{"formula": "PbCl2-type CdF2", "xc": "r2SCAN", "mean electronic relative permittivity": 2.849, "long-wavelength refractive index (mean over directions)": 1.688, "observed": "CdF2 (Fm-3m): refractive index 1.56 (at 589 nm, 298 K); CdF2 (fluorite, Fm-3m): electronic permittivity 2.4"}